Calculations on the neutral V_Mg defect (site 2 of 3) in Mg5Zn3O8 (P2/m, No. 10) (supercell of 32 atoms) with HSE06 yield a calculated widest band gap in the vicinity of the Fermi level of 4.072 eV, a calculated energy separation between the highest filled and lowest empty states of 0.141 eV, a net spin magnetisation per cell of 2 Bohr magnetons and a maximum local spin moment of 0.253 Bohr magnetons.
Calculations on a vanadium substitutional on Ti (site 3 of 3) in PbTi3O7 (P21/m, No. 11) (substituted fraction x = 1/12) with RS-DDH yield a calculated widest band gap in the vicinity of the Fermi level of 3.267 eV, a calculated energy separation between the highest filled and lowest empty states of 3.267 eV and a net spin magnetisation per cell of 1 Bohr magnetons.
Calculations on the I_Se defect (site 3 of 3) in MgSe (R3m, No. 160) (substituted fraction x = 1/12) with GW (G0W0 from r2SCAN) yield a calculated widest band gap in the vicinity of the Fermi level of 2.368 eV and a calculated energy separation between the highest filled and lowest empty states of 1.011 eV. In the lab, undoped MgSe (zincblende, F-43m) shows a band gap of 4.0 eV.
With MVS, we obtain for the neutral V_Tl defect in K2TlInO4 (P2/m, No. 10) (supercell of 32 atoms) a calculated widest band gap in the vicinity of the Fermi level of 2.438 eV and a calculated energy separation between the highest filled and lowest empty states of 0.000 eV.